Computed values

Formula & Case & Method & Density of electronic states g(E) within roughly 0.2 eV on either side of the Fermi level [states/eV per atom] \\
\hline
fcc Au(001) surface & film 10.2 angstroms in thickness & revPBE & 0.260 \\